| compound | method | remark | shortest I–Cu bond length between adsorbate and surface [Å] | shortest B–Cu bond length between adsorbate and surface [Å] | d_max(I-B) within the adsorbate [Å] |
|---|---|---|---|---|---|
| BI3 adsorbate on Cu(111) | rev-vdW-DF2 | some starts fell apart, so it may be short-lived | 2.83 | 2.19 | 2.38 |